Calculated properties

reaction Al(N(CH3)2)2(CH3O)* → Al(N(CH3)2)(CH3O)* + N(CH3)2* on Al-terminated D023-ZrAl3(110) by rev-vdW-DF2 -> d(Al–N) at the transition state for the bond being cleaved 3.13 angstrom, imaginary frequency of the transition state (magnitude, rigid slab) 123 cm-1, Bader charge on the adsorbate in the transition state (net) -1.56 e, ΔE_ZPE‡ for the forward reaction -0.08 eV